DFT results

Calculations on an O atom (in C10H12HfLaO3; bonded to H, Hf and La) of the adsorbed product of the step Hf-O-H* + LaCp3 → Hf-O-La(C5H5)2* + CpH (earlier: HfCl4 binds at O-H and loses Cl as HCl, then H2O replaces the grafted group's Cl with OH, releasing HCl (three times)) on (101)-oriented α-cristobalite SiO2 with a single-silanol surface concentration of 4.9 × 10¹⁴ cm⁻² (adsorbate coverage of 0.61 per nm²) with PBEsol ΔSCF on r²SCAN+rVV10 geometries (remark: its lab check passed, but had no case like this; the product may have lower forms) yield an O 1s core ionization energy (relative to the vacuum level of the surface with no adsorbate, calibrated using one experimental peak) of 538.19 eV and an O 1s relative binding energy (substrate line set to zero) of 0.25 eV.
With r²SCAN ΔSCF on r²SCAN+rVV10 geometries, we obtain for a surface O atom (bonded to 3 Hf, and to Hf of the adsorbate; 0.5 Å below the adsorbate-free surface's top heavy atom; one of 2 alike) beside the adsorbed product of the step Hf(NMe2)4 → Hf(NMe2)3* + NMe2* on bare (-111) surface of monoclinic HfO2 (adsorbate coverage of 0.76 per nm²) (remark: its lab check passed, but had no case like this; the product may have lower forms) an O 1s core ionization energy (relative to the vacuum level of the surface with no adsorbate, calibrated using one experimental peak) of 535.49 eV, an O 1s relative binding energy (substrate line set to zero) of 0.00 eV, an initial-state O 1s chemical shift referenced to the substrate signal of 0.09 eV and a core-hole screening contribution to the O 1s BE shift relative to the substrate signal of -0.09 eV.